Calculations on bismuth(III) iodide (space group Cmcm) with r²SCAN+rVV10 yield a mass per unit volume of 6.13 g/cm³ and an atomisation energy per atom of 2.17 eV per atom. In the lab, BiI3 (R-3) shows a density of 5.64 g/cm³ (printed as specific gravity) and a cohesive energy of 1.62 eV per atom (heats of formation).

With DFT-r2SCAN, we obtain for NaPtB (space group P213) a mass per unit volume of 7.94 g/cm³, an atomisation energy per atom of 4.56 eV per atom and a density of states at the Fermi energy of 0.199 per eV per atom.

Calculations on RaAu2Si2 (space group I4/mmm) with DFT-r2SCAN yield a mass per unit volume of 10.05 g/cm³, a formation energy with respect to competing phases of 125 meV atom⁻¹, an atomisation energy per atom of 3.86 eV per atom and a density of states at the Fermi energy of 0.39 per eV per atom.

With DFT-r2SCAN, we obtain for La4C3Br2 (space group C2/m) a mass per unit volume of 5.89 g/cm³, an atomisation energy per atom of 5.62 eV per atom and a density of states at the Fermi energy of 0.357 per eV per atom.

With r²SCAN+rVV10, we obtain for LiHgTa2O6 (space group R-3) a mass per unit volume of 7.60 g/cm³, a formation energy with respect to competing phases of 72 meV atom⁻¹ and an atomisation energy per atom of 6.19 eV per atom.

Calculations on Mo2AlSi3 (space group C2) with DFT-r2SCAN yield a mass per unit volume of 6.10 g/cm³, a formation energy with respect to competing phases of 43 meV atom⁻¹, an atomisation energy per atom of 5.21 eV per atom and a density of states at the Fermi energy of 0.52 per eV per atom.

With DFT-r2SCAN, we obtain for SrCuH (space group Cmcm) a mass per unit volume of 4.26 g/cm³, a formation energy with respect to competing phases of 136 meV atom⁻¹, an atomisation energy per atom of 2.90 eV per atom and a density of states at the Fermi energy of 0.24 per eV per atom.

With DFT-r2SCAN, we obtain for KLi2BO3 (space group Amm2) a mass per unit volume of 1.81 g/cm³ and an atomisation energy per atom of 4.92 eV per atom. Measurements on KLi2BO3 (Pnma) find a density of 2.2 g/cm³ (single crystal, directly measured density).

With DFT-r2SCAN, we obtain for Li4SrN2 (space group I41/amd) a mass per unit volume of 2.46 g/cm³, a formation energy with respect to competing phases of -15 meV atom⁻¹ and an atomisation energy per atom of 3.06 eV per atom.

With r²SCAN+rVV10, we obtain for Na2Sr3O4 (space group R-3m) a mass per unit volume of 4.36 g/cm³, a formation energy with respect to competing phases of 13 meV atom⁻¹ and an atomisation energy per atom of 4.64 eV per atom.

Calculations on LaNi2H4 (space group P6/mmm) with DFT-r2SCAN yield a mass per unit volume of 6.16 g/cm³, a formation energy with respect to competing phases of 195 meV atom⁻¹, an atomisation energy per atom of 3.50 eV per atom and a density of states at the Fermi energy of 0.23 per eV per atom.

With DFT-r2SCAN, we obtain for LuYHg2 (space group Fm-3m) a mass per unit volume of 11.24 g/cm³, a formation energy with respect to competing phases of 2 meV atom⁻¹, an atomisation energy per atom of 2.89 eV per atom and a density of states at the Fermi energy of 0.62 per eV per atom.

With DFT-PBEsol, we obtain for strontium metavanadate (space group C2/m) a mass per unit volume of 3.23 g/cm³.

With r²SCAN+rVV10, we obtain for α-lithium aluminum hexafluoride a mass per unit volume of 2.91 g/cm³, a formation energy with respect to competing phases of -21 meV atom⁻¹ and an atomisation energy per atom of 4.90 eV per atom.

Calculations on RuIr3B (space group R3m) with DFT-r2SCAN yield a mass per unit volume of 18.15 g/cm³, a formation energy with respect to competing phases of 76 meV atom⁻¹, an atomisation energy per atom of 6.85 eV per atom and a density of states at the Fermi energy of 0.70 per eV per atom.

With DFT-r2SCAN, we obtain for Hf2IrCuSn2 (space group I-42d) a mass per unit volume of 11.58 g/cm³, a formation energy with respect to competing phases of -103 meV atom⁻¹ and an atomisation energy per atom of 5.70 eV per atom.

Calculations on Bi2MgSe4 (space group I-4m2) with r²SCAN+rVV10 yield a mass per unit volume of 6.71 g/cm³, a formation energy with respect to competing phases of 140 meV atom⁻¹ and an atomisation energy per atom of 3.13 eV per atom.

With DFT-r2SCAN, we obtain for LiNbWO6 (space group P-421m) a mass per unit volume of 6.20 g/cm³, a formation energy with respect to competing phases of 4 meV atom⁻¹ and an atomisation energy per atom of 6.25 eV per atom.

Calculations on lead tin tetrafluoride (space group R-3m) with DFT-r2SCAN yield a mass per unit volume of 6.59 g/cm³ and an atomisation energy per atom of 4.01 eV per atom. Experimentally, PbSnF4 (tetragonal, P4/nmm) has a density of 6.57 g/cm³ (X-ray density).

Calculations on SrLa5Cd2 (space group P4/mmm) with DFT-r2SCAN yield a mass per unit volume of 6.06 g/cm³ and an atomisation energy per atom of 3.13 eV per atom.

With r²SCAN+D4, we obtain for Hg3RhSe2F5 (space group Cm) a mass per unit volume of 7.13 g/cm³ and a formation energy with respect to competing phases of 49 meV atom⁻¹.

With r²SCAN+rVV10, we obtain for Mg2MoTe2Cl4 (space group P3m1) a mass per unit volume of 4.24 g/cm³, a formation energy with respect to competing phases of 9 meV atom⁻¹ and an atomisation energy per atom of 3.79 eV per atom.

Calculations on Cd3In2Te5Cl2 (space group Pmma) with r²SCAN+rVV10 yield a mass per unit volume of 5.29 g/cm³, a formation energy with respect to competing phases of 36 meV atom⁻¹ and an atomisation energy per atom of 2.72 eV per atom.

With r²SCAN+rVV10, we obtain for cuprous selenocyanate (space group P63mc) a mass per unit volume of 3.65 g/cm³, a formation energy with respect to competing phases of 376 meV atom⁻¹ and an atomisation energy per atom of 4.56 eV per atom.